- Nb₂Sr₂O₇ (C2/m), (1 1 0) face, 16.9 Å thick: r2SCAN VBM depth below vacuum 6.45 eV
- K₂TeBr₄I₂ (C2/m), neutral I monovacancy, calculated in a cell of 36 atoms: PBEsol total magnetization of the cell 1 Bohr magnetons, max. atomic spin moment ms 0.319 Bohr magnetons